Within PET-OMat-S (machine-learned potential), GePt$_{2}$Si (space group Pmn2$_{1}$) is found to have a cell volume per atom of 16.1 Å^3/atom.
Within DFT (PBE), a (110)-oriented film of HfNiSi (about 10 Å thick (on the ordered crystal's own axes), with V for the outermost Hf) is found to have a magnetic moment per atom of 0.14 Bohr magnetons per atom.